Calculated properties

We ran r2SCAN+rVV10 on a (110)-oriented Ac2O3 surface (Ia-3) and found that its surface energy is 1.0 J/m2. When the (130) surface of CaAl4O7 (Cmcm) is calculated with r2SCAN, the surface energy is 1.0 J/m2. We ran r2SCAN on the (001) surface of Cs12Ag6Bi5ICl36 (C2/m) and found that its surface energy is 0.2 J/m2. We ran r2SCAN on the (001) surface of BaCuSi (Pnma) and found that its surface energy is 0.7 J/m2. When a (112)-oriented Ti2Os4AlSb surface (P4/mmm) is calculated with r2SCAN, the surface energy is 2.5 J/m2. We ran r2SCAN on the (100) surface of Y3AsS3 (I4132) and found that its surface energy is 0.6 J/m2. When the (0001) surface of Hf2Ru5Ga2 (P3m1) is calculated with r2SCAN, the surface energy is 2.5 J/m2. When the (100) surface of Mg3NiO4 (Pm-3m) is calculated with r2SCAN+U, the surface energy is 1.1 J/m2. When a (0001)-oriented ScRhTe surface (P63mc) is calculated with r2SCAN (remark: perhaps lowered by a distortion), the surface energy is 0.8 J/m2. When a (112)-oriented ordered BeGeSb0.5As1.5 surface (C2) is calculated with r2SCAN (remark: may be polar), the surface energy is 0.9 J/m2. We ran r2SCAN on a (100)-oriented ScTiN surface (F-43m) and found that its surface energy is 1.5 J/m2. When a (100)-oriented Hf2ZrO6 surface (Pca21) is calculated with r2SCAN, the surface energy is 1.6 J/m2. When the (312) surface of Y3Ni2RhAs3 (Cmcm) (no spin) is calculated with r2SCAN, the surface energy is 1.2 J/m2. We ran r2SCAN on a (010)-oriented InTa2S4 surface (Pmm2) and found that its surface energy is 0.1 J/m2. We ran r2SCAN+U on a (11-20)-oriented Mg2Ni2Ta2O9 surface (P3c1) and found that its surface energy is 1.7 J/m2. When the (014) surface of CaSnO3 (Pnma) is calculated with r2SCAN, the surface energy is 1.5 J/m2. When the (110) surface of CaCdZn2F8 (I-4) is calculated with r2SCAN, the surface energy is 0.8 J/m2. When the (301) surface of CsPd2Rh2O8 (P42/m) is calculated with r2SCAN, the surface energy is 1.2 J/m2. When a (311)-oriented Ag2HgSiO4 surface (Fmm2) is calculated with r2SCAN (remark: perhaps lowered by a distortion), the surface energy is 0.7 J/m2. When the (110) surface of LiAc2AgO4 (P21) is calculated with r2SCAN, the surface energy is 0.8 J/m2. We ran r2SCAN on a (120)-oriented BaLaAlO4 surface (P212121) and found that its surface energy is 1.2 J/m2. We ran r2SCAN on a (110)-oriented Ag3Ge5P6 surface (I-43m) (remark: may be polar) and found that its surface energy is 1.0 J/m2. When a (10-10)-oriented Ti2Os3Ge surface (P-3m1) is calculated with r2SCAN (remark: may be polar), the surface energy is 3.0 J/m2. When the (100) surface of MnGe (P213) is calculated with r2SCAN, the surface energy is 1.0 J/m2.